At the r2SCAN level, the (10-17) surface of ilmenite-type LiNbO3 (space group R-3, No. 148) (O termination above a half layer of Li, O and Nb2O2) shows an occupied surface-state energy relative to the VBM of 0.20 eV and a directionally averaged tensile surface stress of 0.5 N/m.